The added Al atom (originally bonded to 5 F) carrying 1 Cl (the surface has 1 F fewer) on alpha-AlF3 (01-12) slab with one surplus AlF3 formula unit on the surface (1.92 nm² cell) was studied in r2SCAN+rVV10, where its q_Bader(Al) equals 2.60 e, its displacement of the Al atom toward the vacuum equals 0.03 angstrom, its minimum bond length of the Al atom to the surface equals 1.83 angstrom and its number of unbroken bonds between the Al atom and the surface equals 4.
A top Al atom (originally bonded to 3 O) carrying 1 OCH3 (the surface has 1 H on its O atoms) on bare a-Al2O3 slab (1.11 nm² cell) was studied in r2SCAN+rVV10 (remark: one patch of a glass that a learned potential made), where its q_Bader(Al) equals 2.58 e, its net Bader charge of all ligands equals -0.86 e, its displacement of the Al atom toward the vacuum equals 0.45 angstrom, its minimum bond length of the Al atom to the surface equals 1.71 angstrom and its number of unbroken bonds between the Al atom and the surface equals 3.
A neutral Al atom on Ga's site in clean GaN(0001)-2×2 with Ga adatoms, strained by −3.0% in its plane (0.99 nm² cell) was studied in r2SCAN+rVV10, where its Bader charge of the Al atom (in an adatom's place) equals 1.06 e, its Bader charge of the Al atom (in the top atomic layer (a site that bears an adatom)) equals 2.29 e, its Bader charge of the Al atom (in the top atomic layer (a threefold site)) equals 2.45 e, its Bader charge of the Al atom (in the third atomic layer) equals 2.50 e and its Bader charge of the Al atom (in the fifth atomic layer) equals 2.50 e.
A top Al atom (originally bonded to 4 F and 2 O) carrying 3 Cl (the surface has 3 F fewer) on amorphous AlOF (in a rebuilt form of the surface, 1.39 nm² cell) was studied in r2SCAN+rVV10 (remark: a state may be metastable; one site of one small amorphous model), where its q_Bader(Al) equals 2.56 e, its net Bader charge of all ligands equals -2.47 e, its displacement of the Al atom toward the vacuum equals -0.10 angstrom, its minimum bond length of the Al atom to the surface equals 1.84 angstrom and its number of unbroken bonds between the Al atom and the surface equals 3.